First-principles data

| Compound | Symmetry | Case | Functional | Remark | Result |
|---|---|---|---|---|---|
| trigonal Ba<sub>3</sub>P<sub>6</sub>O<sub>6</sub>N<sub>8</sub> | P-3 | N<sub>i</sub> defect | r2SCAN with HSE06 band edges | further charges may be stable | (2-/3-) triple acceptor level above the valence band 2.23 eV; (2-/3-) triple acceptor level below the conduction band 3.80 eV |
| monoclinic mercury cadmium sulfide (HgCd<sub>2</sub>S<sub>3</sub>) | Cc | (13-3) surface, HgCd<sub>2</sub>S<sub>3</sub> termination above HgCd<sub>2</sub>S<sub>3</sub>, from the bulk band edges | r2SCAN+rVV10 | - | electron affinity χ 5.24 eV |
| tetragonal ThGeSe | I4/mmm | (103) surface, half a plane of Ge termination above Se | DFT-r2SCAN | - | mean in-plane tensile surface stress 1.6 N/m |
| NASICON-type SrMo<sub>2</sub>(PO<sub>4</sub>)<sub>3</sub> | - | (01-12) surface, half a plane of Sr termination above O | DFT-r2SCAN | - | vacuum work function 4.78 eV |